DFT results

Task: estimate the r²SCAN+rVV10 result for the reaction SiH4 → SiH3* + H* on unpassivated, adsorbate-free p(2x2) Si(100) with asymmetric surface dimers (1.18 nm² cell).
Answer: Si-Si distance at the transition state (a bond that the reaction forms) 2.80 Å, H-Si distance at the transition state (a bond that the reaction forms) 1.61 Å, Si-H distance at the transition state (a bond that the reaction breaks) 1.71 Å, lower bound on the transition state's imaginary frequency 168 cm-1 and zero-point correction to the transition-state energy (relative to the separated reactants) 0.01 eV